First-principles data

| crystal | theory | remark | relative stability of substitutional Cu (energy above the lowest-energy Cu state there) [eV] | energy of the Cu_Ru–V_Ru pair relative to the most stable Cu state there [eV] |
|---|---|---|---|---|
| Cu diffusion along the (10-11)[1-210] symmetric tilt grain boundary in hcp Ru | DFT (PBEsol) | the same calculation in r2SCAN missed its lab check | 0.00 | 2.14 |